With r2SCAN, we obtain for Sn2InAg8 (space group C2/m) (remark: without LO-TO splitting) an ω_max(Γ) of 136 cm⁻¹.

Calculations on Cd3Hg2SSe4 (space group R3m) with Stillinger-Weber (force field) (remark: without LO-TO splitting) yield an ω_max(Γ) of 340 cm⁻¹.

With SevenNet-0+D3(BJ) (machine-learned potential), we obtain for C10H15N3S8 (space group P1) (remark: without LO-TO splitting) an ω_max(Γ) of 3153 cm⁻¹.

Calculations on In2CuAu2Pd (space group P3m1) with PET-OMat-S (machine-learned potential) (remark: without LO-TO splitting) yield an ω_max(Γ) of 156 cm⁻¹.

With MACE-MPA-0 (machine-learned potential), we obtain for MnMoV3Ti3 (space group R-3) (remark: without LO-TO splitting) an ω_max(Γ) of 271 cm⁻¹.

Calculations on ZnPd2Au5 (space group I4/mmm) with MACE-MPA-0 (machine-learned potential) (remark: without LO-TO splitting) yield an ω_max(Γ) of 159 cm⁻¹.

Calculations on a sheet of TiS2 with SevenNet-l3i5 (machine-learned potential) (remark: without LO-TO splitting) yield an ω_max(Γ) of 384 cm⁻¹.

With PET-OMat-S (machine-learned potential), we obtain for Ni5Si3 (space group Cmmm) (remark: without LO-TO splitting) an ω_max(Γ) of 439 cm⁻¹.